Computed values

* ordered Ga0.75Al0.25P0.25Sb0.75 (space group Pmm2): PET-OMAD-S (machine-learned potential) θD from the mean sound velocity 268.1 K
* PdAgCu (space group P3m1): DFT-PBEsol θD from the mean sound velocity 310.1 K
* Al2Ir (space group Pmmm): DFT-PBEsol θD from the mean sound velocity 409.9 K
* Ca4Se3Te (space group I4/mmm): DFT-PBEsol θD from the mean sound velocity 307.7 K
* LiZn2GaO4 (space group I-42m): DFT-PBEsol θD from the mean sound velocity 430.9 K
* Cs2Mg2SbBi (space group P4mm): DFT-PBEsol θD from the mean sound velocity 154.7 K
* TlPbGaF6 (space group P3): DFT-r2SCAN θD from the mean sound velocity 178.9 K
* Mg3Cd2ZnS6 (space group P-4m2): DFT-PBEsol θD from the mean sound velocity 283.6 K
* RuAg (space group P4/mmm): DFT-PBEsol θD from the mean sound velocity 314.7 K
* TaIrPtZn (space group I-4m2): DFT-PBEsol θD from the mean sound velocity 313.2 K
* BaNiZnH6 (space group P-6m2): DFT-PBEsol θD from the mean sound velocity 424.9 K
* Li5AgSb2O8 (space group P-4): MACE-MPA-0 (machine-learned potential) θD from the mean sound velocity 289.2 K
* CaScSeS (space group R3m): DFT-PBEsol θD from the mean sound velocity 428.0 K
* TiAu2Sn (space group P4/mmm): DFT-PBEsol θD from the mean sound velocity 232.8 K
* BiGaF6 (space group R-3): DFT-PBEsol θD from the mean sound velocity 246.7 K
* Ba2ZnO2Br2 (space group C2/m): MACE-MPA-0 (machine-learned potential) θD from the mean sound velocity 174.0 K